{"compound": "Hf2Ta2CN3", "space_group": "#156", "method": "SevenNet-l3i5 (machine-learned potential)", "G_VRH [GPa]": 130.3, "Young's modulus (Voigt–Reuss–Hill average) [GPa]": 343.5, "elastic modulus C11 [GPa]": 478.1, "elastic modulus C12 [GPa]": 221.0, "elastic modulus C13 [GPa]": 221.2, "elastic modulus C33 [GPa]": 560.6}
{"compound": "Pt2TeSSe2", "space_group": "C2/m", "method": "r2SCAN+D3(BJ)", "average distance d_avg from S to the 3 nearest atoms [Å]": 2.414, "average distance d_avg from Te to the 3 nearest atoms [Å]": 2.672}
{"compound": "cesium sodium sulfide (CsNaS)", "space_group": "#131", "method": "GAM", "hole effective mass (harmonic mean over directions) [m_0]": 2.185, "elastic modulus C11 [GPa]": 20.75, "elastic modulus C12 [GPa]": 20.18, "elastic modulus C13 [GPa]": 8.95, "elastic modulus C33 [GPa]": 31.54}
{"compound": "strontium copper oxide (Sr2CuO4)", "space_group": "#139", "method": "r2SCAN meta-GGA", "remark": "without LO-TO splitting", "maximum zone-center phonon frequency (no LO-TO splitting) [1/cm]": 554}
{"compound": "barium gallium oxide (Ba3Ga2O6)", "space_group": "#139", "method": "r2SCAN meta-GGA", "mass density [g/cm3]": 6.328, "average nearest-neighbor distance [Å]": 2.160, "lattice constant a [Å]": 3.961, "unit-cell parameter c [Å]": 21.65, "⟨dNN⟩ (Ga site, 5-fold coordination) [Å]": 1.989}
{"compound": "rubidium silver calcium hydride (RbAgCaH4)", "space_group": "#107", "system": "on the lattice of RbKCaH4", "method": "HSE06 hybrid DFT", "calculated minimum vertical band gap [eV]": 3.178}
{"compound": "intermetallic Sc2ZrTiAg8", "space_group": "#139", "method": "r2SCAN meta-GGA", "lattice constant a [Å]": 4.958, "unit-cell parameter c [Å]": 17.82, "mass density [g/cm3]": 8.279, "average nearest-neighbor distance [Å]": 2.875}
{"compound": "Re4S4Te3Se", "space_group": "#160", "system": "-0.5% biaxial strain in the (0001) plane", "method": "DFT-LDA", "density of electronic states g(E) within roughly 0.4 eV on either side of the Fermi level [states/eV per atom]": 0.233, "strain energy [meV per atom]": 0.538, "avg. in-plane stress (+ = tension) [GPa]": -1.066}